orthorhombic In3Ag2CuMg6Ba3 (Fmm2, No. 42); BLYP (remark: doubtful: it includes the strain energy of another functional's geometry); formation energy: -0.29 eV/atom
monoclinic Ni5Pt7 (P2/m, No. 10), neutral Pt vacancy defect (next to 7 Ni and 5 Pt), 24-atom simulation cell; DFT-HSE06 (remark: doubtful: the cells may be in different spin or electronic states, so their differences needn't come from the stated change); density of states within about 0.4 eV of the Fermi level: 0.422 states/eV per atom; spin polarisation near the Fermi level: -18.59 %; net spin moment of the cell: 14.99 μB; largest spin moment on one atom: 1.356 μB
hexagonal Mo2WC3 (P-62m, No. 189); DFT-r2SCAN; lattice constant a: 5.043 Å; lattice constant c: 2.825 Å
(100) tetragonal Cd2BeSeTe2 surface (I-4m2, No. 119), d_slab = 6.4 Å; MS0; electron affinity: 3.68 eV
rhombohedral BeK2Rb2As2 (R-3m, No. 166); PET-OMAD-S (machine-learned potential); volume: 35.6 Å³/atom
monoclinic Al3GaIn2YN7 (Cm, No. 8); DFT-HSE06; mean distance from In to its 4 nearest neighbours: 2.144 Å; mean distance from Y to its 4 nearest neighbours: 2.211 Å
(110) tetragonal Bi4CuAu5 surface (I4, No. 79), d_slab = 6.1 Å; DFT-PBEsol (remark: doubtful); density of states within about 0.2 eV of the Fermi level: 0.410 states/eV per atom
Ti2VAu (P42/mmc), neutral Ti vacancy, 32-atom cell, from the pure elements; DFT-HSE06 (remark: doubtful: it includes the strain energy of another functional's geometry); formation energy: -0.18 eV
NiAu2Sb6 (P-31m), neutral Xe interstitial, 27-atom cell, from the pure elements; MS-B86bl (remark: doubtful: it includes the strain energy of another functional's geometry); formation energy: 3.87 eV
RbNa2SbO4 (I-42m); MACE-MPA-0 (machine-learned potential); bulk modulus: 35 GPa
monoclinic PtZrSSe3 (Cm, No. 8), freestanding sheet, 2 layers thick; r2SCAN+D3(BJ); mean electron effective mass: 0.42 m_e
cubic NiInGe (F-43m, No. 216); DFT-r2SCAN; density of states within about 0.4 eV of the Fermi level: 0.368 states/eV per atom
(11-20) rhombohedral ordered Mg0.2Cd0.4Zn0.4Se surface (R3m, No. 160), d_slab = 4.1 Å; DFT-HSE06; surface energy: 0.27 J/m2
monoclinic InCd2AgS4 (Cm, No. 8), Ga-on-Cd substitution (site 2 of 2), 1 out of 8; DFT-HSE06; calculated widest gap near the Fermi level: 0.990 eV; calculated gap between filled and empty levels: 0.000 eV
orthorhombic Ga8CuMg2 (Cmmm, No. 65), Al-on-Ga substitution (site 2 of 3), 1 out of 24; DFT-HSE06; substitution energy: 0.05 eV
orthorhombic zinc metasilicate (Pnma, No. 62); MACE-MPA-0 (machine-learned potential); elastic Debye temperature: 782.1 K
tetragonal AlNiNO (P4/nmm, No. 129); DFT-PBEsol; volume: 10.4 Å³/atom
tetragonal Al4Pd4Ca3 (I-42m, No. 121), Ni-on-Pd substitution, 1 out of 12; DFT-r2SCAN; lattice constant a: 7.694 Å; lattice constant c: 7.694 Å; mean distance from the doped site to its 4 nearest neighbours: 2.381 Å; change in volume per atom: -0.858 %
orthorhombic Nb2N3 (Pnma, No. 62); DFT-PBEsol; volume: 9.8 Å³/atom
trigonal PtSn2Se6 (P-31m, No. 162), P-on-Se substitution, 1 out of 18; r2SCAN+rVV10; net spin moment of the cell: 1 μB; largest spin moment on one atom: 0.334 μB
hexagonal HfK2H6 (P-62m, No. 189); DFT-HSE06; lattice constant a: 6.342 Å; lattice constant c: 3.268 Å
rhombohedral ZrScP2 (R-3m, No. 166); DFT-r2SCAN; lattice constant a: 3.740 Å; lattice constant c: 18.41 Å; density: 4.426 g/cm³; mean distance to the nearest neighbour: 2.647 Å; shortest distance between two atoms: 2.645 Å
TlCu3Se2 (C2/m), (100) surface, 13.8 Å film; HISS+SOC; calculated band gap: 1.06 eV
BaZnP (C2/m), (110) surface, 11.7 Å film; HSEsol+SOC (remark: doubtful: this k-mesh is coarse for a metal); electron affinity: 2.24 eV
rhombohedral ScSiSe3 (R-3, No. 148); MACE-MPA-0+D3(BJ) (machine-learned potential); volume: 23.4 Å³/atom
In2V2O7 (C2/m), (110) surface, 10.3 Å film; DFT-r2SCAN; ionization energy: 5.73 eV
orthorhombic MoTi2C3 (Pnma, No. 62); DFT-PBEsol; lowest optical phonon at the zone centre (negative if imaginary): 131.4 cm⁻¹
orthorhombic Al3Ti2Hf2 (Cmmm, No. 65), neutral antisite Al on the Ti sublattice, 28-atom simulation cell; r2SCAN+SOC; density of states within about 0.4 eV of the Fermi level: 0.583 states/eV per atom
Pb4Sn4S7Se (Pm), neutral Pb vacancy (site 2 of 4), 32-atom cell, from the pure elements; DFT-HSE06 (remark: doubtful: it includes the strain energy of another functional's geometry); formation energy: 1.15 eV
Hf3Ti2W3C4 (P3m1), neutral Ti-on-W antisite (site 1 of 3), 48-atom cell, from the pure elements; DFT-HSE06 (remark: doubtful: it includes the strain energy of another functional's geometry); formation energy: -2.48 eV
PdAsO4 (I41md); DFT-PBEsol; lowest optical phonon at the zone centre (negative if imaginary): 73.57 cm⁻¹
ZrGeO4 (P4/nbm); SevenNet-l3i5 (machine-learned potential); elastic Debye temperature: 529.6 K